| formula | space group | case | functional | remark | result |
|---|---|---|---|---|---|
| MgNi18In4SnN6 | C2/m, no. 12 | - | r²SCAN | - | shear modulus 72 GPa; modulus of elasticity 192 GPa |
| Li7Sr8Mg2MnGa8Al14N31 | P1, no. 1 | - | r²SCAN | the magnetic order is undecided | max. atomic moment 3.76 μ_B; net magnetization 0.07 T; lowest energy among non-FM spin configurations, referenced to FM 0.0 meV per magnetic atom |
| Ti2TaO2N | Amm2, no. 38 | - | PBEsol | - | volumetric mass density 8.58 g/cm^3; formation energy with respect to competing phases 61 meV/atom; electronic DOS g(EF) 0.12 per eV per atom |
| Zr5Ir3Au7(114) | Imm2, no. 44 | - | r²SCAN | - | specific surface energy 1.48 J m-2 |
| CsK3Sn2Cl8 | P1, no. 1 | - | r2SCAN+rVV10 | - | formation energy from the elements -1.85 eV/atom |
| Sr2Th3Ge3C(0001) | P63/mcm, no. 193 | - | r²SCAN | - | specific surface energy 0.89 J m-2 |
| SrNi2Pt3 | P6/mmm, no. 191 | elements: metals | r²SCAN | - | energy cost of the most favourable interchange of two atoms of different species 0.67 eV |
| Be2GeO4 | P-1, no. 2 | - | r²SCAN | - | cell volume per atom 9.5 Å^3/atom |
| Lu3Mg2GaHf2O12 | I41/acd, no. 142 | - | r²SCAN | - | total magnetic moment per atom 0.00 μB per atom |
| Ba4As2Te | I-42d, no. 122 | - | r²SCAN | - | total magnetic moment per atom 0.00 μB per atom |
| CaRh3Ga2(10-10) | P6/mmm, no. 191 | - | r²SCAN | - | WF 2.84 eV |
| ScSb2(001) | P4/nmm, no. 129 | - | r2SCAN+rVV10 | - | specific surface energy 0.18 J m-2 |
| Cu3Be2B3Te8 | P-4 | interstitial H | the study of a defect (r2SCAN+rVV10, against HSE06's band edges) | - | defect formation energy for a midgap Fermi level, minimized over the allowed atomic chemical potentials 1.03 eV |
| Tl3Nb4O12 | R-3m, no. 166 | - | r²SCAN | - | bulk modulus B0 118 GPa |
| Pr2ScNbO7 | Imma, no. 74 | - | r²SCAN | - | volumetric mass density 5.91 g/cm^3; formation energy with respect to competing phases 31 meV/atom |
| LiCuAl(103) | Imma, no. 74 | - | r²SCAN | - | specific surface energy 1.21 J m-2 |
| Cr2GeO6 | Pmn21, no. 31 | - | r²SCAN | the magnetic order is undecided | total magnetic moment per atom 0.44 μB per atom |
| Lu2CdSe4 | Pnma, no. 62 | - | r2SCAN+rVV10 | - | total magnetic moment per atom 0.00 μB per atom |
| β-pyrochlore CsW2O6(311) | - | - | r²SCAN | - | specific surface energy 0.66 J m-2 |
| InGa3As4 | P-43m | (331) surface | r²SCAN | may be polar | specific surface energy 0.82 J m-2 |
| Hf6Ge11 | P1 | - | r²SCAN | - | total magnetic moment per atom 0.00 μB per atom |
| Mg2PdTe2 | I-42d | - | r²SCAN | - | cell volume per atom 23.6 Å^3/atom |
| Ru2Ta3O10 | P21/c, no. 14 | - | r²SCAN | the magnetic order is undecided | max. atomic moment 0.31 μ_B; net magnetization 0.07 T; absolute value of the spin polarization at EF 100 %; lowest energy among non-FM spin configurations, referenced to FM -1 meV per magnetic atom |
| Cs2Zr9C6Bi2Te2 | R-3, no. 148 | - | r²SCAN | - | cell volume per atom 22.4 Å^3/atom |